We ran HSE06 on r2SCAN geometries on an H atom (of a hydroxyl; nearest O at 0.994 and 1.67 Å; its O has In at 2.20 Å (which has 5 O), In at 2.20 Å (6 O), Ga at 2.29 Å (5 O)) at interstitial H (charge -1; as a hydroxyl; nearest metals In at 2.6 Å, In at 2.6 Å, Ga at 2.7 Å, Ga at 2.8 Å and Ga at 3.0 Å) in a-InGaZnO (In:Ga:Zn = 1:2:1) (remark: such values missed their lab check, which had only other elements; a learned potential made the glass; metals trap two of the electrons, and in HSE06 such forms are almost never as stable as charge +1; includes a lasting rearrangement of the glass) and found that its C_Q(²H) is 0.206 MHz and its asymmetry parameter of the nuclear quadrupole interaction is 0.08.
When one impact of a neutral 25 eV Ne atom on clean Mo(110) (arriving at 90° to the surface plane, directed at a point 0.1 Å from the highest molybdenum atom, line of approach 0.10 Å from top Mo and 1.47 Å from Mo 2.1 Å down from the top, target at 0 K, as the force on the impinging particle reaches its maximum) is calculated with DFT (r2SCAN) (remark: not checked against measurements; one trajectory, not a mean), the potential energy relative to the slab at rest and the projectile at infinity is 21.02 eV.
We ran TASK on the C interstitial near the SiO$_{2}$/4H-SiC(11$\bar{2}$0) interface (2.5 Å deep in a-SiO$_{2}$ from interface 2, coordination 2 O + 1 Si (q = +2), 2 O + 1 Si (q = -2)) (remark: one site in one model; one charge is only metastable; includes a wider rearrangement of the stack; its rebonding leaves an atom further out short of a bond; the same calculation in HSE06 missed its lab check) and found that its E$_{t}$ − E$_{v}$ (-1/-2), 4H-SiC is 3.01 eV.
We ran r2SCAN-D4/SMD//B3LYP-D4 on the aqueous cleavage of the Ga-O bond of [Ga(OH)3-OSi(OH)3]⁻ (a cluster model of a silicate of Ga) by F⁻ (plus 3 explicit H2O, etchant conc. 1 M, route beginning with attachment of the incoming group to the metal) (remark: this method missed its lab check; continuum solvation is poor at so high a charge; includes the metal's uptake of water; the metal may hold too few waters; forms with a further bridge, which can be much lower, were left out) and found that its G$_{rel}$ of the product complex (25 °C, reference: infinitely separated reactants) is 25.0 kJ mol⁻¹.
We ran DFT (r2SCAN) on interstitial O near the amorphous-SiO$_{2}$-on-amorphous-InGaZnO$_{4}$ interface (model 2) (d = 0.4 Å into a-SiO$_{2}$ from interface 2, configuration 2 O at q = +2 and 1 Si + 2 Zn at q = -2, E$_{F}$ − E$_{V}$(a-InGaZnO$_{4}$) = 0, O$_{2}$-molecule chemical potential) (remark: one site in one model; includes a wider rearrangement of the stack; not checked against measurements) and found that its defect formation energy in charge state -1 is 1.84 eV.
We ran HSE06 ΔSCF on r2SCAN+rVV10 geometries on an N atom (bonded to 2 H and C, and to Al of the surface) of intact adsorbed aniline on bare amorphous Al$_{2}$O$_{3}$ substrate (coverage 0.90 × 10¹⁴ cm⁻²) (remark: one small patch, and a learned potential made the glass) and found that its N 1s BE (vs. E$_{vac}$ of the adsorbate-free surface, one-point calibration to experiment) is 407.29 eV.
When an O atom (bonded to 3 Zn; to 1 In and 3 Zn without the defect; 3.26 Å from the defect) at an O vacancy holding one H (charge +1; as H on metal; the missing O was bonded to 1 Ga and 3 Zn; nearest metals Zn at 1.8 Å, Zn at 1.8 Å, Zn at 2.2 Å, Ga at 2.7 Å and Zn at 3.3 Å) in a-InGaZnO (In:Ga:Zn = 1:1:2) is calculated with HSE06 on r2SCAN geometries (remark: such values missed their lab check; a learned potential made the glass), the C_Q (e²qQ/h) of ¹⁷O is 1.85 MHz.
When Sn substituting for C (Sn$_{\mathrm{C}}$) in TaC in Fm$\bar{3}$m, No. 225 is calculated with DFT (r2SCAN), the q$_{Bader}$(Sn) is -0.71 e, the Sn magnetic moment is 0 Bohr magnetons, the relaxation volume ΔV$_{rel}$ is 19.7 Å³, the closest Sn-Ta contact is 2.52 Å and the closest Sn-C contact is 3.17 Å.